Calculated properties

At the DFT-r2SCAN level, CoGeN2 (space group P63/mmc) shows a cell volume per atom of 10.1 Å3/atom.
At the DFT (LDA) level, the magnesium zirconium silicide MgZr₂Si (space group P4/mmm, #123) shows a cell volume per atom of 18.2 Å3/atom.
At the MACE-MPA-0 (machine-learned potential) level, Ca2HfOS3 (space group Immm) shows a cell volume per atom of 20.8 Å3/atom.
According to DFT-r2SCAN, Hf2TaNb3C4 (space group C2) has a cell volume per atom of 13.8 Å3/atom.
At the DFT-HSE06 level, the Y-Ir-Cu compound Y₂Ir₂Cu (space group Immm, #71) (-3% uniaxial strain along [010]) shows a cell volume per atom of 19.4 Å3/atom.
According to DFT-r2SCAN, Pb₂Ge₃C (space group Cm, #8) (at 4 GPa) has a cell volume per atom of 22.7 Å3/atom.
According to SevenNet-0 (machine-learned potential), MgAg₂SiSe₄ (space group I-42m, #121) has a cell volume per atom of 23.9 Å3/atom.
According to LAK, the Hf-Ir-Sn compound HfIrSn (space group F-43m, #216) has a cell volume per atom of 21.7 Å3/atom.
At the PET-OMat-S (machine-learned potential) level, LiNi₂AsP (space group Cmcm, #63) shows a cell volume per atom of 14.3 Å3/atom.
At the DFT-PBEsol level, the cesium lithium mercury selenide CsLiHgSe₂ (space group I-4m2, #119) shows a cell volume per atom of 27.6 Å3/atom.
At the DFT-PBEsol level, the niobium carbide Nb₂C (space group P-3m1, #164) shows a cell volume per atom of 13.8 Å3/atom.
At the DFT-PBEsol level, AlB₂PAs₂ (space group Imm2, #44) (+1.2% uniaxial strain along [010]) shows a cell volume per atom of 15.8 Å3/atom.